Computed values

gaseous AlMe2(NMe2), name: (dimethylamido)dimethylaluminium | binary-encounter-Bethe (BEB) theory on G0W0 levels//ωB97X-D3(BJ) (remark: not checked against measurements) | electron-impact ionization rate constant (Maxwellian EEDF, T_e = 2 eV): 5.6e-16 m³/s | electron-impact ionization rate constant (Maxwellian EEDF, T_e = 3 eV): 4.2e-15 m³/s | electron-impact ionization rate constant (Maxwellian EEDF, T_e = 5 eV): 2.6e-14 m³/s | electron-impact ionization rate constant (Maxwellian EEDF, T_e = 10 eV): 1.3e-13 m³/s
gaseous IrI2, name: iridium diiodide | binary-encounter-Bethe (BEB) theory on G0W0 levels//ωB97X-D3(BJ) (remark: not checked against measurements) | electron-impact ionization rate constant (Maxwellian EEDF, T_e = 2 eV): 8.9e-16 m³/s | electron-impact ionization rate constant (Maxwellian EEDF, T_e = 3 eV): 6.4e-15 m³/s | electron-impact ionization rate constant (Maxwellian EEDF, T_e = 5 eV): 3.6e-14 m³/s | electron-impact ionization rate constant (Maxwellian EEDF, T_e = 10 eV): 1.5e-13 m³/s
gaseous Rh(SiH3)(CO), name: carbonyl(silyl)rhodium | binary-encounter-Bethe (BEB) theory on G0W0 levels//ωB97X-D3(BJ) (remark: not checked against measurements) | electron-impact ionization rate constant (Maxwellian EEDF, T_e = 2 eV): 8.1e-16 m³/s | electron-impact ionization rate constant (Maxwellian EEDF, T_e = 3 eV): 5.1e-15 m³/s | electron-impact ionization rate constant (Maxwellian EEDF, T_e = 5 eV): 2.7e-14 m³/s | electron-impact ionization rate constant (Maxwellian EEDF, T_e = 10 eV): 1.2e-13 m³/s
gaseous ZnEt(OiPr), name: ethyl(isopropoxo)zinc | binary-encounter-Bethe (BEB) theory on G0W0 levels//ωB97X-D3(BJ) (remark: not checked against measurements) | electron-impact ionization rate constant (Maxwellian EEDF, T_e = 2 eV): 4e-16 m³/s | electron-impact ionization rate constant (Maxwellian EEDF, T_e = 3 eV): 3.4e-15 m³/s | electron-impact ionization rate constant (Maxwellian EEDF, T_e = 5 eV): 2.3e-14 m³/s | electron-impact ionization rate constant (Maxwellian EEDF, T_e = 10 eV): 1.3e-13 m³/s
gaseous Hf(NMe2)3(O2CH), name: tris(dimethylamido)(formato)hafnium | binary-encounter-Bethe (BEB) theory on G0W0 levels//ωB97X-D3(BJ) (remark: not checked against measurements) | electron-impact ionization rate constant (Maxwellian EEDF, T_e = 2 eV): 1.3e-15 m³/s | electron-impact ionization rate constant (Maxwellian EEDF, T_e = 3 eV): 8.8e-15 m³/s | electron-impact ionization rate constant (Maxwellian EEDF, T_e = 5 eV): 5.1e-14 m³/s | electron-impact ionization rate constant (Maxwellian EEDF, T_e = 10 eV): 2.5e-13 m³/s
gaseous SiMe2, name: dimethylsilicon | binary-encounter-Bethe (BEB) theory on G0W0 levels//ωB97X-D3(BJ) (remark: not checked against measurements) | electron-impact ionization rate constant (Maxwellian EEDF, T_e = 2 eV): 5.8e-16 m³/s | electron-impact ionization rate constant (Maxwellian EEDF, T_e = 3 eV): 3.6e-15 m³/s | electron-impact ionization rate constant (Maxwellian EEDF, T_e = 5 eV): 1.9e-14 m³/s | electron-impact ionization rate constant (Maxwellian EEDF, T_e = 10 eV): 8.6e-14 m³/s
gaseous Sn(NHMe)4, name: tetrakis(methylamido)tin | binary-encounter-Bethe (BEB) theory on G0W0 levels//ωB97X-D3(BJ) (remark: not checked against measurements) | electron-impact ionization rate constant (Maxwellian EEDF, T_e = 2 eV): 1e-15 m³/s | electron-impact ionization rate constant (Maxwellian EEDF, T_e = 3 eV): 7e-15 m³/s | electron-impact ionization rate constant (Maxwellian EEDF, T_e = 5 eV): 4.1e-14 m³/s | electron-impact ionization rate constant (Maxwellian EEDF, T_e = 10 eV): 2e-13 m³/s
gaseous S(NHMe)(NEtMe), name: (ethylmethylamido)(methylamido)sulfur | binary-encounter-Bethe (BEB) theory on G0W0 levels//ωB97X-D3(BJ) (remark: not checked against measurements) | electron-impact ionization rate constant (Maxwellian EEDF, T_e = 2 eV): 7.3e-16 m³/s | electron-impact ionization rate constant (Maxwellian EEDF, T_e = 3 eV): 5.1e-15 m³/s | electron-impact ionization rate constant (Maxwellian EEDF, T_e = 5 eV): 3e-14 m³/s | electron-impact ionization rate constant (Maxwellian EEDF, T_e = 10 eV): 1.5e-13 m³/s
gaseous In(SiCl3)Cl2, name: dichloro(trichlorosilyl)indium | binary-encounter-Bethe (BEB) theory on G0W0 levels//ωB97X-D3(BJ) (remark: not checked against measurements) | electron-impact ionization rate constant (Maxwellian EEDF, T_e = 2 eV): 4e-16 m³/s | electron-impact ionization rate constant (Maxwellian EEDF, T_e = 3 eV): 4e-15 m³/s | electron-impact ionization rate constant (Maxwellian EEDF, T_e = 5 eV): 2.9e-14 m³/s | electron-impact ionization rate constant (Maxwellian EEDF, T_e = 10 eV): 1.6e-13 m³/s
gaseous Zn(MeCp), name: (methylcyclopentadienyl)zinc | binary-encounter-Bethe (BEB) theory on G0W0 levels//ωB97X-D3(BJ) (remark: not checked against measurements) | electron-impact ionization rate constant (Maxwellian EEDF, T_e = 2 eV): 1.1e-15 m³/s | electron-impact ionization rate constant (Maxwellian EEDF, T_e = 3 eV): 6.1e-15 m³/s | electron-impact ionization rate constant (Maxwellian EEDF, T_e = 5 eV): 3.1e-14 m³/s | electron-impact ionization rate constant (Maxwellian EEDF, T_e = 10 eV): 1.4e-13 m³/s
gaseous Ta(allyl)Cl4, name: (allyl)tetrachlorotantalum | binary-encounter-Bethe (BEB) theory on G0W0 levels//ωB97X-D3(BJ) (remark: not checked against measurements) | electron-impact ionization rate constant (Maxwellian EEDF, T_e = 2 eV): 5.7e-16 m³/s | electron-impact ionization rate constant (Maxwellian EEDF, T_e = 3 eV): 5.2e-15 m³/s | electron-impact ionization rate constant (Maxwellian EEDF, T_e = 5 eV): 3.6e-14 m³/s | electron-impact ionization rate constant (Maxwellian EEDF, T_e = 10 eV): 1.9e-13 m³/s
gaseous PCl2(OSiMe3), name: dichloro(trimethylsiloxy)phosphine | binary-encounter-Bethe (BEB) theory on G0W0 levels//ωB97X-D3(BJ) (remark: not checked against measurements) | electron-impact ionization rate constant (Maxwellian EEDF, T_e = 2 eV): 4.5e-16 m³/s | electron-impact ionization rate constant (Maxwellian EEDF, T_e = 3 eV): 4.2e-15 m³/s | electron-impact ionization rate constant (Maxwellian EEDF, T_e = 5 eV): 3e-14 m³/s | electron-impact ionization rate constant (Maxwellian EEDF, T_e = 10 eV): 1.7e-13 m³/s
gaseous CF3CHFCHF2, name: 1,1,1,2,3,3-hexafluoropropane | binary-encounter-Bethe (BEB) theory on G0W0 levels//ωB97X-D3(BJ) (remark: not checked against measurements) | electron-impact ionization rate constant (Maxwellian EEDF, T_e = 2 eV): 2.6e-17 m³/s | electron-impact ionization rate constant (Maxwellian EEDF, T_e = 3 eV): 4.5e-16 m³/s | electron-impact ionization rate constant (Maxwellian EEDF, T_e = 5 eV): 5.4e-15 m³/s | electron-impact ionization rate constant (Maxwellian EEDF, T_e = 10 eV): 4.6e-14 m³/s
gaseous InMe(vinyl), name: methyl(vinyl)indium | binary-encounter-Bethe (BEB) theory on G0W0 levels//ωB97X-D3(BJ) (remark: not checked against measurements) | electron-impact ionization rate constant (Maxwellian EEDF, T_e = 2 eV): 8.5e-16 m³/s | electron-impact ionization rate constant (Maxwellian EEDF, T_e = 3 eV): 4.8e-15 m³/s | electron-impact ionization rate constant (Maxwellian EEDF, T_e = 5 eV): 2.4e-14 m³/s | electron-impact ionization rate constant (Maxwellian EEDF, T_e = 10 eV): 1.1e-13 m³/s
gaseous Sn(tBu)(NMe2), name: (tert-butyl)(dimethylamido)tin | binary-encounter-Bethe (BEB) theory on G0W0 levels//ωB97X-D3(BJ) (remark: not checked against measurements) | electron-impact ionization rate constant (Maxwellian EEDF, T_e = 2 eV): 1.3e-15 m³/s | electron-impact ionization rate constant (Maxwellian EEDF, T_e = 3 eV): 8e-15 m³/s | electron-impact ionization rate constant (Maxwellian EEDF, T_e = 5 eV): 4.3e-14 m³/s | electron-impact ionization rate constant (Maxwellian EEDF, T_e = 10 eV): 2e-13 m³/s
gaseous ScCl3(NH3), name: amminetrichloroscandium | binary-encounter-Bethe (BEB) theory on G0W0 levels//ωB97X-D3(BJ) (remark: not checked against measurements) | electron-impact ionization rate constant (Maxwellian EEDF, T_e = 2 eV): 3.8e-16 m³/s | electron-impact ionization rate constant (Maxwellian EEDF, T_e = 3 eV): 3.5e-15 m³/s | electron-impact ionization rate constant (Maxwellian EEDF, T_e = 5 eV): 2.4e-14 m³/s | electron-impact ionization rate constant (Maxwellian EEDF, T_e = 10 eV): 1.3e-13 m³/s
gaseous VCl3(NHtBu), name: (tert-butylamido)trichlorovanadium | binary-encounter-Bethe (BEB) theory on Hartree-Fock orbitals with an ωB97M-V threshold (remark: not checked against measurements; its ionization threshold is unsure) | electron-impact ionization rate constant (Maxwellian EEDF, T_e = 2 eV): 3.7e-16 m³/s | electron-impact ionization rate constant (Maxwellian EEDF, T_e = 3 eV): 3.5e-15 m³/s | electron-impact ionization rate constant (Maxwellian EEDF, T_e = 5 eV): 2.6e-14 m³/s | electron-impact ionization rate constant (Maxwellian EEDF, T_e = 10 eV): 1.5e-13 m³/s
gaseous GeH2MeCl, name: chloro(methyl)germane | binary-encounter-Bethe (BEB) theory on G0W0 levels//ωB97X-D3(BJ) (remark: not checked against measurements) | electron-impact ionization rate constant (Maxwellian EEDF, T_e = 2 eV): 2e-16 m³/s | electron-impact ionization rate constant (Maxwellian EEDF, T_e = 3 eV): 2e-15 m³/s | electron-impact ionization rate constant (Maxwellian EEDF, T_e = 5 eV): 1.5e-14 m³/s | electron-impact ionization rate constant (Maxwellian EEDF, T_e = 10 eV): 7.8e-14 m³/s
gaseous SbH(iPr)2, name: hydridodiisopropylantimony | binary-encounter-Bethe (BEB) theory on G0W0 levels//ωB97X-D3(BJ) (remark: not checked against measurements) | electron-impact ionization rate constant (Maxwellian EEDF, T_e = 2 eV): 8.7e-16 m³/s | electron-impact ionization rate constant (Maxwellian EEDF, T_e = 3 eV): 6.1e-15 m³/s | electron-impact ionization rate constant (Maxwellian EEDF, T_e = 5 eV): 3.7e-14 m³/s | electron-impact ionization rate constant (Maxwellian EEDF, T_e = 10 eV): 1.8e-13 m³/s
gaseous ZnMe(NHtBu), name: (tert-butylamido)(methyl)zinc | binary-encounter-Bethe (BEB) theory on G0W0 levels//ωB97X-D3(BJ) (remark: not checked against measurements) | electron-impact ionization rate constant (Maxwellian EEDF, T_e = 2 eV): 5.9e-16 m³/s | electron-impact ionization rate constant (Maxwellian EEDF, T_e = 3 eV): 4.3e-15 m³/s | electron-impact ionization rate constant (Maxwellian EEDF, T_e = 5 eV): 2.7e-14 m³/s | electron-impact ionization rate constant (Maxwellian EEDF, T_e = 10 eV): 1.4e-13 m³/s
gaseous InHF2, name: difluorohydridoindium | binary-encounter-Bethe (BEB) theory on G0W0 levels//ωB97X-D3(BJ) (remark: not checked against measurements) | electron-impact ionization rate constant (Maxwellian EEDF, T_e = 2 eV): 4e-17 m³/s | electron-impact ionization rate constant (Maxwellian EEDF, T_e = 3 eV): 5.3e-16 m³/s | electron-impact ionization rate constant (Maxwellian EEDF, T_e = 5 eV): 4.9e-15 m³/s | electron-impact ionization rate constant (Maxwellian EEDF, T_e = 10 eV): 3.3e-14 m³/s
gaseous Hf(NMe2)2(OEt), name: bis(dimethylamido)(ethoxo)hafnium | binary-encounter-Bethe (BEB) theory on G0W0 levels//ωB97X-D3(BJ) (remark: not checked against measurements) | electron-impact ionization rate constant (Maxwellian EEDF, T_e = 2 eV): 2.5e-15 m³/s | electron-impact ionization rate constant (Maxwellian EEDF, T_e = 3 eV): 1.2e-14 m³/s | electron-impact ionization rate constant (Maxwellian EEDF, T_e = 5 eV): 5.5e-14 m³/s | electron-impact ionization rate constant (Maxwellian EEDF, T_e = 10 eV): 2.4e-13 m³/s
gaseous RuCp2, name: bis(cyclopentadienyl)ruthenium | binary-encounter-Bethe (BEB) theory on Hartree-Fock orbitals with an ωB97M-V threshold (remark: not checked against measurements) | electron-impact ionization rate constant (Maxwellian EEDF, T_e = 2 eV): 1.8e-15 m³/s | electron-impact ionization rate constant (Maxwellian EEDF, T_e = 3 eV): 9.9e-15 m³/s
gaseous AsCl2(hmds), name: (bis(trimethylsilyl)amino)dichloroarsine | binary-encounter-Bethe (BEB) theory on Hartree-Fock orbitals with an ωB97M-V threshold (remark: not checked against measurements) | electron-impact ionization rate constant (Maxwellian EEDF, T_e = 2 eV): 6e-16 m³/s | electron-impact ionization rate constant (Maxwellian EEDF, T_e = 3 eV): 5.5e-15 m³/s | electron-impact ionization rate constant (Maxwellian EEDF, T_e = 5 eV): 4e-14 m³/s | electron-impact ionization rate constant (Maxwellian EEDF, T_e = 10 eV): 2.3e-13 m³/s